Simulation summary

According to r2SCAN, orthorhombic RbPO$_3$ (Pnma, #62) has a band-gap shift per unit pressure of 157 meV/GPa, a theoretical hydrostatic deformation potential of the gap (dE_g/dlnV) of -3.56 eV, a theoretical a$_V$ (lowest direct gap) of -3.56 eV and a bulk modulus (K) of 22.7 GPa.
According to r2SCAN+U, monoclinic MnCoNd$_2$O$_6$ (P2$_1$/c, #14) (remark: 4f levels left out; 4f moments left out) has a band-gap shift per unit pressure of 3.8 meV/GPa, a theoretical hydrostatic deformation potential of the gap (dE_g/dlnV) of -0.65 eV, a logarithmic volume derivative of the magnetic moment of 0.22 and a bulk modulus (K) of 173 GPa.
According to r2SCAN, monoclinic Sr$_2$AgB$_2$O$_6$ (C2/m, #12) has a band-gap shift per unit pressure of 11.8 meV/GPa, a theoretical hydrostatic deformation potential of the gap (dE_g/dlnV) of -0.82 eV, a theoretical a$_V$ (lowest direct gap) of -0.72 eV, a logarithmic volume derivative of the magnetic moment of -0.39 and a bulk modulus (K) of 69.8 GPa.
At the r2SCAN level, trigonal Rb3Lu(PO4)2 (P-3m1) shows a band-gap shift per unit pressure of 109 meV/GPa, a theoretical hydrostatic deformation potential of the gap (dE_g/dlnV) of -6.13 eV, a theoretical a$_V$ (lowest direct gap) of -6.77 eV and a bulk modulus (K) of 56.4 GPa.
According to r2SCAN, cubic Na$_3$AsS$_3$ (P2$_1$3, #198) has a band-gap shift per unit pressure of 1.2 meV/GPa, a theoretical hydrostatic deformation potential of the gap (dE_g/dlnV) of -0.03 eV, a theoretical a$_V$ (lowest direct gap) of 0.16 eV and a bulk modulus (K) of 25.2 GPa.
At the r2SCAN+rVV10 level, monoclinic C$_{12}$H$_{22}$BN (P2$_1$, #4) shows a band-gap shift per unit pressure of 252 meV/GPa, a theoretical hydrostatic deformation potential of the gap (dE_g/dlnV) of -2.87 eV, a theoretical a$_V$ (lowest direct gap) of -2.73 eV and a bulk modulus (K) of 11.4 GPa.
According to r2SCAN, orthorhombic TiSc$_2$O$_5$ (Cmcm, #63) has a band-gap shift per unit pressure of 9.6 meV/GPa, a theoretical hydrostatic deformation potential of the gap (dE_g/dlnV) of -1.69 eV, a theoretical a$_V$ (lowest direct gap) of -1.81 eV and a bulk modulus (K) of 176 GPa.
According to r2SCAN, Pr2Te4O11 (C2/c) (remark: 4f levels left out) has a band-gap shift per unit pressure of -25.9 meV/GPa, a theoretical hydrostatic deformation potential of the gap (dE_g/dlnV) of 1.24 eV and a bulk modulus (K) of 47.7 GPa.
At the r2SCAN+rVV10 level, triclinic C$_{10}$H$_{14}$B$_2$Cl$_4$N$_2$O$_4$Pt (P$\bar{1}$, #2) shows a band-gap shift per unit pressure of 29.3 meV/GPa, a theoretical hydrostatic deformation potential of the gap (dE_g/dlnV) of -0.42 eV, a theoretical a$_V$ (lowest direct gap) of -0.42 eV and a bulk modulus (K) of 14.3 GPa.
At the r2SCAN+rVV10 level, triclinic C$_{14}$H$_{14}$ClN (P$\bar{1}$, #2) shows a band-gap shift per unit pressure of -98.9 meV/GPa, a theoretical hydrostatic deformation potential of the gap (dE_g/dlnV) of 1.15 eV, a theoretical a$_V$ (lowest direct gap) of 0.94 eV and a bulk modulus (K) of 11.6 GPa.
According to r2SCAN+rVV10, triclinic Bi$_2$BaF$_{12}$ (P1, #1) has a band-gap shift per unit pressure of -2.6 meV/GPa, a theoretical hydrostatic deformation potential of the gap (dE_g/dlnV) of 0.06 eV, a theoretical a$_V$ (lowest direct gap) of -0.27 eV and a bulk modulus (K) of 21.5 GPa.
According to r2SCAN, tetragonal MnCs$_3$H$_5$ (I4/mcm, #140) has a band-gap shift per unit pressure of -154 meV/GPa, a theoretical hydrostatic deformation potential of the gap (dE_g/dlnV) of 1.91 eV, a theoretical a$_V$ (lowest direct gap) of 2.16 eV, a logarithmic volume derivative of the magnetic moment of 0.06 and a bulk modulus (K) of 12.4 GPa.
At the r2SCAN level, triclinic KSb$_2$PO$_{12}$S$_2$ (P$\bar{1}$, #2) shows a band-gap shift per unit pressure of 20.6 meV/GPa, a theoretical hydrostatic deformation potential of the gap (dE_g/dlnV) of -0.57 eV, a theoretical a$_V$ (lowest direct gap) of -0.67 eV and a bulk modulus (K) of 27.8 GPa.
According to r2SCAN+rVV10, triclinic C$_{14}$H$_{24}$Cl$_2$N$_4$O$_{10}$ (P$\bar{1}$, #2) has a band-gap shift per unit pressure of -52.3 meV/GPa, a theoretical hydrostatic deformation potential of the gap (dE_g/dlnV) of 0.92 eV, a theoretical a$_V$ (lowest direct gap) of 1.14 eV and a bulk modulus (K) of 17.7 GPa.
According to r2SCAN+U, MnZr(BO3)2 (R-3) has a band-gap shift per unit pressure of -40.3 meV/GPa, a theoretical hydrostatic deformation potential of the gap (dE_g/dlnV) of 5.69 eV, a theoretical a$_V$ (lowest direct gap) of 5.67 eV, a logarithmic volume derivative of the magnetic moment of 0.06 and a bulk modulus (K) of 141 GPa.
According to r2SCAN+rVV10, Pd2AuF11 (Ibam) has a band-gap shift per unit pressure of -16.7 meV/GPa, a theoretical hydrostatic deformation potential of the gap (dE_g/dlnV) of 0.25 eV, a theoretical a$_V$ (lowest direct gap) of 0.25 eV and a bulk modulus (K) of 14.8 GPa.